First-principles data

crystal, symmetry, system, functional, result
RbMnS2, C2/c, -, hybrid DFT (HSE06), calculated minimum direct band gap 1.47 eV
Li2TiWO6, Pc, -, DFT (r2SCAN), ΔE_f -2.66 eV atom⁻¹
Y2Zr2Te5, P-3m1, "wavelength: 800, thickness: 10", DFT-PBE, lowest principal plasma energy 0.92 eV; reflectivity R(λ = 800 nm) 38 %; −Re(ε)/Im(ε) at a wavelength of 800 nm 0.00; L* colour parameter 66; colour coordinate a* -5; b* 3
petedunnite (CaZnSi2O6), C2/c, carriers: electrons, "a calculation of masses (PBEsol's bands fitted to HSE06's, without spin-orbit coupling)", minimum same-k energy spacing from the lowest conduction band to the next near the conduction band minimum in HSE06 2.44 eV
Sc2AlGe, Fm-3m, "wavelength: 250, thickness: 10", DFT-PBEsol, lowest principal plasma energy 5.24 eV; reflectivity R(λ = 250 nm) 44 %; −Re(ε)/Im(ε) at a wavelength of 250 nm 0.20; L* colour parameter 83; colour coordinate a* 2; b* 3
PrPdSb, F-43m, temperature: 300, DFT (r2SCAN), "LTC in the direction of easiest heat flow at 300 K from the phonon Boltzmann equation at the r2SCAN level 3.22 W/m-K; direction-averaged phonon thermal conductivity of the isotopically pure crystal at 300 K from the Boltzmann transport equation with r2SCAN 3.26 W/m-K; 4-phonon to total scattering rate ratio for heat-carrying modes (phonon BTE, r2SCAN, 300 K) 10 %; κ-weighted median phonon MFP (r2SCAN, BTE, 300 K) 21.7 nm"
ordered CuI0.5Cl0.5, I-42d, -, r²SCAN+rVV10, net magnetization 0.00 μ_B/atom
KLi5Se3, Imm2, -, "r²SCAN, of the electrons alone", Δn 0.016; refraction index 1.984
LuCI, C2/m, -, r²SCAN+rVV10, IP of the freestanding monolayer 4.31 eV; vacuum-level shift from one side of a freestanding layer to the other 0.00 eV; calculated E_g(monolayer) − E_g(bulk) 0.00 eV; net magnetic moment per unit area of a freestanding monolayer 0 μB per nm²; exfoliation energy normalised by in-plane area 16.1 meV/Å^2
Nb2BeGe, P21/m, -, DFT (r2SCAN), volumetric mass density 7.45 g cm⁻³; formation energy ΔE_cp relative to the most competing phases 165 meV atom⁻¹; cohesive energy (E_coh) 5.48 eV atom⁻¹; total density of states (TDOS) at E_F 0.28 per eV per atom
Cu2PdGa, F-43m, -, "PBE, from the Fermi surface", average plasma frequency ω_p 8.26 eV
BaB2S4, P4/nbm, -, r²SCAN+rVV10, ΔE_f -1.13 eV atom⁻¹
LiVN2, I-42d, -, evGW0 from r²SCAN, minimum direct band gap (evGW0) 2.80 eV
AcPO4, P6222, -, hybrid DFT (HSE06), calculated VBM–CBM gap 6.61 eV
HgGa2Te4, P-42c, -, DFT (r2SCAN), cell volume per atom 32.9 A^3/atom
TcAs, Pnma, -, DFT (r2SCAN), cell volume per atom 15.3 A^3/atom
ZnWO2Cl4, Cm, -, optB86b-vdW, volumetric mass density 3.94 g cm⁻³
ThBiSb, P4/nmm, -, DFT (r2SCAN), cell volume per atom 31.2 A^3/atom
Cu2HgSe2, P-4m2, -, r²SCAN+rVV10, volumetric mass density 7.61 g cm⁻³; formation energy ΔE_cp relative to the most competing phases 107 meV atom⁻¹; cohesive energy (E_coh) 2.97 eV atom⁻¹; total density of states (TDOS) at E_F 0.21 per eV per atom
LiMgCl3, R3c, -, DFT (r2SCAN), calculated VBM–CBM gap 6.16 eV
ScRh4Ir, Cmmm, -, DFT (r2SCAN), ΔE_f -0.43 eV atom⁻¹
1H-CaAlSi, -, -, "phonons alone in r²SCAN, at 300 K", electron λ_mfp(300 K) 4.2 nm
TlP2N3F2, P321, -, DFT (r2SCAN), volumetric mass density 5.22 g cm⁻³; formation energy ΔE_cp relative to the most competing phases 1 meV atom⁻¹; cohesive energy (E_coh) 4.33 eV atom⁻¹
Ca2MgN2, Cmc21, -, "r²SCAN+rVV10, for one domain at 0 K", magnitude of d_33 along [001] 5.5 pC/N